| crystal | system | functional | shortest bond length Ru-Ru [Å] | longest bond length Ru-Ru [Å] | bond length Ru-N (to the adsorbate) [Å] |
|---|---|---|---|---|---|
| bare Ru(0001) surface | surface Ru atom (bonded to 9 Ru, and to N of the adsorbate; level with the adsorbate-free surface's top heavy atom; one of 2 alike) beside intact adsorbed N2H4, surface coverage 0.99 nm⁻² | r2SCAN+rVV10 | 2.61 | 2.75 | 2.19 |